Simulation summary

When CsPbPO4 (space group Pnma, No. 62) is calculated with r²SCAN (remark: without LO-TO splitting), the maximum zone-center phonon frequency (no LO-TO splitting) is 1060 cm-1. When BaIrO3 (space group C2/c, No. 15) is calculated with r²SCAN (remark: without LO-TO splitting), the maximum zone-center phonon frequency (no LO-TO splitting) is 611 cm-1. We ran r²SCAN on Sr3MoO6 (space group P21/c, No. 14) (remark: without LO-TO splitting) and found that its maximum zone-center phonon frequency (no LO-TO splitting) is 767 cm-1. We ran r²SCAN on Ti(IO3)4 (space group P-1, No. 2) (remark: without LO-TO splitting) and found that its maximum zone-center phonon frequency (no LO-TO splitting) is 870 cm-1. When SrCaS2 (space group R-3m) is calculated with r2SCAN+rVV10 (remark: without LO-TO splitting), the maximum zone-center phonon frequency (no LO-TO splitting) is 263 cm-1. When Al2(SeO4)3 (space group R-3, No. 148) is calculated with r²SCAN (remark: without LO-TO splitting), the maximum zone-center phonon frequency (no LO-TO splitting) is 1035 cm-1. We ran r²SCAN on ScCuGe (space group P-62m, No. 189) (remark: without LO-TO splitting) and found that its maximum zone-center phonon frequency (no LO-TO splitting) is 290 cm-1. We ran r²SCAN on BiTiTaO6 (space group P-31c, No. 163) (remark: has imaginary modes; without LO-TO splitting) and found that its maximum zone-center phonon frequency (no LO-TO splitting) is 745 cm-1. We ran r2SCAN+rVV10 on Au2GeS3 (space group Cmc21) (remark: without LO-TO splitting) and found that its maximum zone-center phonon frequency (no LO-TO splitting) is 417 cm-1. We ran r2SCAN+rVV10 on BaAg2GeSe3S (space group P1) (remark: without LO-TO splitting) and found that its maximum zone-center phonon frequency (no LO-TO splitting) is 373 cm-1. We ran r2SCAN+rVV10 on BaCaSiS4 (space group P21/m, No. 11) (remark: has imaginary modes; without LO-TO splitting) and found that its maximum zone-center phonon frequency (no LO-TO splitting) is 564 cm-1. When Pt2Si (space group P-62m) is calculated with r²SCAN (remark: has imaginary modes; without LO-TO splitting), the maximum zone-center phonon frequency (no LO-TO splitting) is 389 cm-1.